Simulation summary

crystal, method, vertical distance across the interface [Å]
SrF₂ (111) with an Al (001) overlayer, r²SCAN+rVV10, 2.18
KCl (001) with a Pt (001) overlayer, r²SCAN+rVV10, 2.62
rutile-type TiO₂ (100) with a Ni (001) overlayer, r²SCAN+rVV10, 1.46
CaF₂ (110) with a Sb (0001) overlayer, r²SCAN+rVV10, 3.18
YF₃ (010) with a NiAl (110) overlayer, r²SCAN+rVV10, 2.54
tetragonal zirconia-type ZrO₂ (001) with a Ru (0001) overlayer, r²SCAN+rVV10, 1.79
Sc₂O₃ (110) with an Au (001) overlayer, r²SCAN+rVV10, 2.19
TeO₂ (100) with a Cu (001) overlayer, r²SCAN+rVV10, 1.81
Ag(001) on CaF2(110) (fluorite structure), r²SCAN+rVV10, 2.71
SnO₂ (110) with an Ir (111) overlayer, r²SCAN+rVV10, 1.86
LiCl (110) with an Ir (001) overlayer, r²SCAN+rVV10, 2.32
ZnO (10−10) with an Ag (111) overlayer, r²SCAN+rVV10, 2.28
bixbyite-type In₂O₃ (110) with a Rh (111) overlayer, r²SCAN+rVV10, 1.78
BaWO₄ (101) with an Ir (111) overlayer, r²SCAN+rVV10, 2.29
Au(111) on Ti-ended PbTiO3(100) (tetragonal perovskite structure), r²SCAN+rVV10, 2.53
CaMoO₄ (001) with a Ni (001) overlayer, r²SCAN+rVV10, 1.62
Hf-ended SrHfO₃ (010) with a CuPd (110) overlayer, r²SCAN+rVV10, 2.09
Rh(001) on HfO2(210) (polar orthorhombic hafnia structure), r²SCAN+rVV10, 1.67
YOF (0001) with a Co (0001) overlayer, r²SCAN+rVV10, 2.32
LaScO₃ (100) with an Ir (111) overlayer, r²SCAN+rVV10, 2.02
Au(111) on CaCO3(10−14) (calcite structure), r²SCAN+rVV10, 2.56
polar orthorhombic hafnia-type ZrO₂ (210) with a Co (0001) overlayer, r²SCAN+rVV10, 1.66
PbF₂ (110) with an Ag (001) overlayer, r²SCAN+rVV10, 2.67
Rh(111) on LiF(001) (rock salt structure), r²SCAN+rVV10, 2.76